First-principles data

crystal, case, theory, remark, result
N vacancy near the interface of Si3N4 deposited on the polar faces of GaN, 1.4 Å into the GaN from its (0001) gallium-face interface with Si3N4 (interface 1), HSE, one site in one model; the defect moves or rebonds away from this site; this method missed its lab check, energy of the +1/-1 transition level relative to the valence-band edge of GaN 2.60 eV
F on N's site near the interface of SiO2 on the polar faces of GaN, "3.2 Å into the GaN from interface 1, the Ga face, (0001), of GaN against SiO2", r²SCAN, one site in one model; the same calculation in HSE06 missed its lab check, energy of the +2/0 transition level relative to the valence-band edge of GaN 1.94 eV